Computed values

We ran SevenNet-0 (machine-learned potential) on Y4CGa2 (I4/mmm) (remark: doubtful: it relaxed to a cell whose proportions differ from the given one's by over 8%) and found that its Hill shear modulus is 11.63 GPa, its E_VRH is 32.76 GPa, its c11 is 118.8 GPa, its c12 is 35.91 GPa, its c13 is 36.06 GPa and its c33 is 85.41 GPa. We ran PET-OMat-S (machine-learned potential) on Ag3Pt5 (Amm2) and found that its Hill shear modulus is 50.80 GPa, its E_VRH is 138.7 GPa, its Poisson's ratio (Voigt–Reuss–Hill average) is 0.365, its polycrystalline longitudinal sound velocity is 3.794 km s⁻¹, its polycrystalline transverse sound velocity is 1.748 km s⁻¹ and its elastic-constant Debye temperature T_D is 231.7 K. When Au2GaSn2 (Cmc21) is calculated with MACE-MPA-0 (machine-learned potential), the Hill shear modulus is 13.05 GPa, the E_VRH is 36.17 GPa, the Poisson's ratio (Voigt–Reuss–Hill average) is 0.386, the polycrystalline longitudinal sound velocity is 2.752 km s⁻¹, the polycrystalline transverse sound velocity is 1.188 km s⁻¹ and the elastic-constant Debye temperature T_D is 136.3 K. We ran MACE-MPA-0 (machine-learned potential) on K2Mg2SbBi (I-4m2) and found that its Hill shear modulus is 12.73 GPa, its E_VRH is 31.95 GPa, its largest normal-mode wavenumber at the simulation cell's Brillouin-zone center is 232.2 cm-1, its total energy with respect to the P4mm-ordered phase is 1.665 meV/atom, its Poisson's ratio (Voigt–Reuss–Hill average) is 0.255 and its polycrystalline longitudinal sound velocity is 3.208 km s⁻¹. When Sr4CaO5 (I4/m) is calculated with MACE-MPA-0 (machine-learned potential), the Hill shear modulus is 58.83 GPa, the E_VRH is 144.3 GPa, the c11 is 169.0 GPa, the c12 is 48.52 GPa, the c13 is 46.24 GPa and the c33 is 170.6 GPa. When Rh2MgS4 (Fd-3m) is calculated with PET-OMat-S (machine-learned potential), the Hill shear modulus is 36.08 GPa, the E_VRH is 96.42 GPa, the c11 is 138.1 GPa, the c12 is 78.14 GPa, the c44 is 40.82 GPa and the Poisson's ratio (Voigt–Reuss–Hill average) is 0.336. When Ga8YSr (C2/m) is calculated with MACE-MPA-0 (machine-learned potential) (remark: doubtful: it relaxed to a cell whose proportions differ from the given one's by over 8%), the Hill shear modulus is 18.19 GPa, the E_VRH is 48.28 GPa, the Poisson's ratio (Voigt–Reuss–Hill average) is 0.327, the polycrystalline longitudinal sound velocity is 3.442 km s⁻¹, the polycrystalline transverse sound velocity is 1.745 km s⁻¹ and the elastic-constant Debye temperature T_D is 213.1 K. When Pd4Rh5 (I4/mmm) is calculated with MACE-MPA-0 (machine-learned potential), the Hill shear modulus is 89.26 GPa, the E_VRH is 233.6 GPa, the c11 is 335.7 GPa, the c12 is 103.3 GPa, the c13 is 167.2 GPa and the c33 is 280.2 GPa. When NdAuAl (P-62m) is calculated with PET-OMat-S (machine-learned potential), the Hill shear modulus is 29.80 GPa, the E_VRH is 79.61 GPa, the c11 is 108.9 GPa, the c12 is 51.96 GPa, the c13 is 75.36 GPa and the c33 is 112.6 GPa. We ran DFT (r2SCAN) on MgAs2 (Cmce) (same cell size and shape as MgP2) and found that its Hill shear modulus is 51.22 GPa, its E_VRH is 132.5 GPa, its Poisson's ratio (Voigt–Reuss–Hill average) is 0.294, its polycrystalline longitudinal sound velocity is 5.826 km s⁻¹ and its polycrystalline transverse sound velocity is 3.149 km s⁻¹. When Zn2Ba2Ge (C2/c) is calculated with DFT (r2SCAN) (remark: doubtful: the cells may differ in a second way, such as a distortion that only some of them made, so their differences needn't come from the stated change), the Hill shear modulus is 9.49 GPa and the E_VRH is 25.66 GPa. We ran MACE-MPA-0 (machine-learned potential) on BiSnCd2Au (P3m1) and found that its Hill shear modulus is 6.85 GPa, its E_VRH is 19.52 GPa, its c11 is 48.04 GPa, its c12 is 39.65 GPa, its c13 is 39.51 GPa and its c33 is 53.92 GPa. When Ga2Ag2La (I4/mmm) is calculated with PET-MAD-S 1.6 (machine-learned potential), the Hill shear modulus is 30.55 GPa, the E_VRH is 81.55 GPa, the c11 is 120.6 GPa, the c12 is 60.98 GPa, the c13 is 69.93 GPa and the c33 is 98.51 GPa. When Ni3Ge4 (C2/m) is calculated with MACE-MPA-0 (machine-learned potential), the Hill shear modulus is 53.56 GPa, the E_VRH is 140.1 GPa, the Poisson's ratio (Voigt–Reuss–Hill average) is 0.308, the polycrystalline longitudinal sound velocity is 5.038 km s⁻¹, the polycrystalline transverse sound velocity is 2.653 km s⁻¹ and the elastic-constant Debye temperature T_D is 361.8 K. We ran PET-OMAD-S (machine-learned potential) on Cd3Sn3STe5 (Cm) and found that its Hill shear modulus is 19.95 GPa, its E_VRH is 51.93 GPa, its Poisson's ratio (Voigt–Reuss–Hill average) is 0.301, its polycrystalline longitudinal sound velocity is 3.216 km s⁻¹, its polycrystalline transverse sound velocity is 1.715 km s⁻¹ and its elastic-constant Debye temperature T_D is 188.3 K. We ran SevenNet-l3i5 (machine-learned potential) on ZnCu2GeS2Te2 (C2) and found that its Hill shear modulus is 18.88 GPa, its E_VRH is 51.18 GPa, its Poisson's ratio (Voigt–Reuss–Hill average) is 0.356, its polycrystalline longitudinal sound velocity is 4.018 km s⁻¹, its polycrystalline transverse sound velocity is 1.902 km s⁻¹ and its elastic-constant Debye temperature T_D is 223.3 K. We ran PET-OMat-S (machine-learned potential) on Co2NiTa (P4/mmm) and found that its Hill shear modulus is 115.5 GPa, its E_VRH is 295.1 GPa, its c11 is 326.7 GPa, its c12 is 151.8 GPa, its c13 is 177.4 GPa and its c33 is 325.6 GPa. When CsH3Cd2S2O10 (C2/m) (same cell size and shape as CsH3Cu2S2O10) is calculated with DFT (r2SCAN), the Hill shear modulus is 18.98 GPa, the E_VRH is 48.90 GPa, the Poisson's ratio (Voigt–Reuss–Hill average) is 0.288, the polycrystalline longitudinal sound velocity is 3.851 km s⁻¹ and the polycrystalline transverse sound velocity is 2.101 km s⁻¹. We ran MACE-MPA-0 (machine-learned potential) on SnZr3N (Cmcm) (same cell size and shape as Ti3SnN) and found that its Hill shear modulus is 68.93 GPa, its E_VRH is 192.2 GPa, its Poisson's ratio (Voigt–Reuss–Hill average) is 0.394, its polycrystalline longitudinal sound velocity is 6.639 km s⁻¹, its polycrystalline transverse sound velocity is 2.772 km s⁻¹ and its elastic-constant Debye temperature T_D is 378.1 K. When Hg2Cd2SeTe3 (Cm) is calculated with Stillinger-Weber (force field), the Hill shear modulus is 18.43 GPa, the E_VRH is 48.62 GPa, the largest normal-mode wavenumber at the simulation cell's Brillouin-zone center is 222.5 cm-1, the total energy with respect to the Amm2-ordered phase is 0.341 meV/atom, the Poisson's ratio (Voigt–Reuss–Hill average) is 0.319 and the polycrystalline longitudinal sound velocity is 3.148 km s⁻¹. When Ni5PdAl2 (I4/mmm) is calculated with EAM (force field), the Hill shear modulus is 33.84 GPa, the E_VRH is 89.81 GPa, the c11 is 138.4 GPa, the c12 is 40.75 GPa, the c13 is 77.09 GPa and the c33 is 113.1 GPa. We ran MACE-MPA-0 (machine-learned potential) on Zr4PtCu (I422) and found that its Hill shear modulus is 22.12 GPa, its E_VRH is 62.50 GPa, its c11 is 155.4 GPa, its c12 is 117.5 GPa, its c13 is 91.04 GPa and its c33 is 166.8 GPa. When FeCo2Al (P4/mmm) is calculated with MACE-MPA-0 (machine-learned potential), the Hill shear modulus is 97.16 GPa, the E_VRH is 249.0 GPa, the c11 is 334.2 GPa, the c12 is 90.38 GPa, the c13 is 152.2 GPa and the c33 is 251.0 GPa. We ran SevenNet-0 (machine-learned potential) on CuPt2Co (P4/mmm) and found that its Hill shear modulus is 52.01 GPa, its E_VRH is 142.0 GPa, its c11 is 274.5 GPa, its c12 is 122.1 GPa, its c13 is 143.0 GPa and its c33 is 223.7 GPa.